Computed values

AuAl (Pnma), Fe_Au, x_Fe = 12.5% by AM05 → N(E) within ~0.4 eV of E_F 0.345 states/eV per atom, DOS spin polarization near E_F -27.65 %, max. atomic spin moment m_s 1.573 μB